We ran r2SCAN+rVV10 on ScInS₃ [No. 36] and found that its LTC in the direction of easiest heat flow at 300 K from the phonon Boltzmann equation at the r2SCAN level is 8.29 W m⁻¹ K⁻¹.

When Sm₂(CN₂)₃ [No. 167] is calculated with r2SCAN meta-GGA, the LTC in the direction of easiest heat flow at 300 K from the phonon Boltzmann equation at the r2SCAN level is 2.75 W m⁻¹ K⁻¹.

We ran r2SCAN+rVV10 on Cu₂CdSiTe₂Se₂ [No. 42] and found that its LTC in the direction of easiest heat flow at 300 K from the phonon Boltzmann equation at the r2SCAN level is 3.44 W m⁻¹ K⁻¹.

When Mg₂HgZnSe₄ [No. 121] is calculated with r2SCAN meta-GGA, the LTC in the direction of easiest heat flow at 300 K from the phonon Boltzmann equation at the r2SCAN level is 2.73 W m⁻¹ K⁻¹.